Crystal & Space group & Case & Theory & Remark & Isotropic ²⁷Al hyperfine coupling a [MHz] & Axial ²⁷Al hyperfine coupling b (A∥ = a + 2b) [MHz] \\
\hline
θ-Al2O3 & C2/m & vacancy of Al next to a vacancy of O, charge +1, spin 1, on the Al site with 4 O at a mean 1.77 Å and the O site with 3 Al at a mean 1.83 Å, about C1 symmetry, nucleus: Al with 6 O at 1.82 to 1.95 Å, part of the defect, 3.57 Å from the atom with the most spin & r2SCAN on HSE06 geometries & the isotropic part lacks core polarization & -10.7 & 0.30 \\